Simulation summary

When PdSnTi₆ in Pm3̄, no. 200 is calculated with DFT-r2SCAN (remark: doubtful: the average over energy may be far from the value at the Fermi level itself, and can even change the other way), the N(E) within ~0.2 eV of EF is 1.043 states/eV per atom.

When In₇Sn₂ in P3̄1m, no. 162 is calculated with DFT-PBEsol, the enthalpy of formation is -0.01 eV atom⁻¹.

When InO₈ScW₂ in P3̄m1, no. 164 (at 6 GPa) is calculated with DFT-PBEsol (remark: without LO-TO splitting), the maximum zone-center phonon frequency (no LO-TO splitting) is 1035 cm-1.

When CGe₈Sn₃ in P3m1, no. 156 is calculated with MACE-MPA-0 (machine-learned potential), the bulk modulus B is 57 GPa.